1. reaction Ru(CH2CHCHCH2)(PhEt)* + O* → Ru(CH2CHCCH2)(PhEt)* + OH* on Ru(10-15) precovered with 5.9 O per nm², 1.69 nm² cell, PhEt: ethylbenzene: harmonic transition-state theory on r²SCAN+rVV10//rev-vdW-DF2 (remark: the same calculation in rev-vdW-DF2 missed its lab check on clean surfaces' barriers; the layer rearranges into a higher form than its reference, and a lower one may exist; the search may have missed a lower arrangement of the layer; may be too fast, as any rise to the separated fragments isn't counted) log10 of the forward rate constant in s⁻¹ (200 °C, per site at unit coverages) -4.0, log10 of the forward rate constant in s⁻¹ (300 °C, per site at unit coverages) -1.0, log10 of the forward rate constant in s⁻¹ (400 °C, per site at unit coverages) 1.1
2. reaction Rh(EtCp)(cod)* → Rh(cyclo[CCH2CH2CHCHCH2CH2CH])(EtCp)* + H* on Rh(211) precovered with 7.9 NH per nm², 1.78 nm² cell, cod: 1,5-cyclooctadiene: harmonic transition-state theory on RPBE//rev-vdW-DF2 (remark: may be too fast, as any rise to the separated fragments isn't counted; the reactant is unbound in this method, so this means little) log10 of the forward rate constant in s⁻¹ (200 °C) 2.8, log10 of the forward rate constant in s⁻¹ (300 °C) 4.6, log10 of the forward rate constant in s⁻¹ (400 °C) 5.8
3. *MoO2F2 → *MoO2F + *F on Mo(110) predosed with fluorine to 10.7 atoms nm⁻², 1.12 nm² cell: harmonic transition-state theory on optB88-vdW//rev-vdW-DF2 (remark: the same calculation in rev-vdW-DF2 missed its lab check on clean surfaces' barriers; the layer rearranges into a higher form than its reference, and a lower one may exist; the layer has a lower arrangement that the search missed; the saddle has no imaginary mode on a rigid slab; an earlier saddle may be higher; may be too fast, as any rise to the separated fragments isn't counted) log10 of the forward rate constant in s⁻¹ (200 °C) 11.2, log10 of the forward rate constant in s⁻¹ (300 °C) 11.4, log10 of the forward rate constant in s⁻¹ (400 °C) 11.5
4. the reaction CH3OH* + F* → CH3O* + HF* on Ir(211) precovered with 12.8 F per nm², 1.09 nm² cell: harmonic transition-state theory on optB88-vdW//rev-vdW-DF2 (remark: the same calculation in rev-vdW-DF2 missed its lab check on clean surfaces' barriers; the layer rearranges into a higher form than its reference, and a lower one may exist) log10 of the forward rate constant in s⁻¹ (200 °C, per site at unit coverages) 5.9, log10 of the forward rate constant in s⁻¹ (300 °C, per site at unit coverages) 7.2, log10 of the forward rate constant in s⁻¹ (400 °C, per site at unit coverages) 8.1
5. dissociation of adsorbed Al(CH3)ClF into adsorbed Al(CH3)F and Cl on the Al/Ru-terminated RuAl(110) surface: harmonic transition-state theory on r²SCAN+rVV10//rev-vdW-DF2 (remark: the same calculation in rev-vdW-DF2 missed its lab check on barriers; the slab's lower magnetic state isn't used) log10 of the forward rate constant in s⁻¹ (200 °C) 11.4, log10 of the forward rate constant in s⁻¹ (300 °C) 11.6, log10 of the forward rate constant in s⁻¹ (400 °C) 11.8, log10 of the backward rate constant in s⁻¹ (300 °C, per site at unit coverages) 10.9, log10 of the reaction probability per collision from the gas (300 °C) 0.0